Hf2Zr2S7Se (space group Cm), sheet, 2 layers | HSE06+D3(BJ) | calculated smallest valence-to-conduction band gap at the same k-point 1.717 eV
manganese iron silicide MnFeSi2 (space group Fm-3m, No. 225), substitutional In on the Si site, on 1 of 16 sublattice sites | r2SCAN | average DOS within approximately ±0.4 eV of the Fermi level 0.598 states/eV per atom | spin polarization near the Fermi level -44.52 %
Ti-Mo-Ni-Al compound TiMoNi2Al4 (space group Pmm2, No. 25), substitutional W on the Mo site, on 1 of 4 sublattice sites | r2SCAN+rVV10 | average DOS within approximately ±0.4 eV of the Fermi level 0.619 states/eV per atom
yttrium nickel silicide Y2NiSi2 (space group C2/m, No. 12) | WC | average DOS within approximately ±0.4 eV of the Fermi level 0.662 states/eV per atom
Pb2Se5 (space group P1), neutral Pb interstitial, 35-atom cell | r2SCANh | calculated widest DOS gap near the Fermi level E_F 1.155 eV | calculated HOMO-LUMO energy gap ΔE_HL 1.155 eV
Pd-Ni-Cu compound PdNiCu4 (space group P4/mmm, No. 123) | BEEF-vdW (remark: doubtful: it includes the strain energy of another functional's geometry) | E_form 0.00 eV atom⁻¹
magnesium orthogermanate (Mg2GeO4) (space group Pbam, No. 55), (010) surface, 18.0 Å slab | HSE06 | ⟨d_NN⟩ 1.918 Å | slab thickness between the outermost nuclei 16.97 Å | minimum distance between any two atoms 1.819 Å
RhPt8Al2 (space group C2/m), (001) surface, 17.7 Å film | TM (remark: doubtful: it includes the strain energy of another functional's geometry) | E_surf 2.30 J/m^2
Y-Ir-Ga compound YIrGa (space group Pnma, No. 62) | PBEsol | volume per atom 18.5 Å³/atom
La5RuSn2 (space group Pbam), (010) surface, 18.7 Å film | HSE06 | workfunction 2.84 eV
C38-type manganese aluminum germanide, substitutional Li on the Ge site, on 1 of 8 sublattice sites | HSE06 | average DOS within approximately ±0.4 eV of the Fermi level 0.334 states/eV per atom | spin polarization near the Fermi level -31.08 % | net spin magnetic moment per cell 25.22 μ_B | maximum local spin moment 3.425 μ_B
hafnium tantalum niobium nitride HfTa2NbN4 (space group P3m1, No. 156), (11-20) surface, 4.5 Å slab | HSE06 | average DOS within approximately ±0.2 eV of the Fermi level 0.355 states/eV per atom
MnFe3 (space group P4/mmm) | PBEsol | a-axis lattice constant 2.766 Å | c-axis length 5.622 Å
barium titanium niobium oxide Ba2TiNbO6 (space group P4/mmm, No. 123), neutral O-site vacancy (next to 1 Nb and 1 Ti), 30-atom supercell, elemental reference states | r2SCAN | energy of formation 6.70 eV
Fe-Co-Pd compound Fe4Co3Pd (space group I41/amd, No. 141), (110) surface, 8.1 Å slab | PBEsol | ⟨d_NN⟩ 2.391 Å | slab thickness between the outermost nuclei 6.346 Å | minimum distance between any two atoms 2.326 Å
Mo2AsS2 (space group P21/m, No. 11) | PBEsol | E_form -0.69 eV atom⁻¹